Q: What does r²SCAN give for NiAs-type PdTe(101̄0)?
A: The surface energy is 0.47 J/m^2.